Computed values

- Sn3Si5 (P-43m), neutral Si vacancy (next to 1 Si and 3 Sn), 32-atom cell: r2SCAN+rVV10 (remark: doubtful) total spin magnetic moment of the cell 0.378 Bohr magnetons, largest atomic spin magnetic moment 0.077 Bohr magnetons
- Al$_2$PAs (P3m1), neutral P vacancy ($\mathrm{V_{P}}$), 36-atom simulation cell: DFT-PBEsol (remark: doubtful) total spin magnetic moment of the cell 0.250 Bohr magnetons, largest atomic spin magnetic moment 0.016 Bohr magnetons
- TiZrO$_4$ (I$\bar{4}$m2), Ta incorporated on the Ti sublattice ($\mathrm{Ta_{Ti}}$), -1% biaxial strain in the (001) plane, 1/5 doping: DFT (r2SCAN) (remark: doubtful) total spin magnetic moment of the cell 0.125 Bohr magnetons, largest atomic spin magnetic moment 0.023 Bohr magnetons
- AlGaN$_2$ (P3m1), neutral N vacancy ($\mathrm{V_{N}}$) (next to 1 Al and 3 Ga), 36-atom simulation cell: DFT-PBEsol (remark: doubtful) total spin magnetic moment of the cell 0.101 Bohr magnetons, largest atomic spin magnetic moment 0.011 Bohr magnetons